LDA gives ordered In0.125Ga0.875P (space group P3m1) ((0001) in-plane biaxial strain of +2%) a lattice constant a of 3.914 Å, a cell length c of 25.19 Å, a mass per unit volume of 4.226 g/cm³, an average nearest-neighbor distance of 2.358 Å, a shortest P–neighbor distance in the first coordination shell of 2.335 Å and a maximum first-shell bond length around phosphorus of 2.522 Å.

LAK gives Ge4WSiO8 (space group P2/m) an electronic density of states near the Fermi level (within about 0.4 eV) of 0.174 states/eV per atom.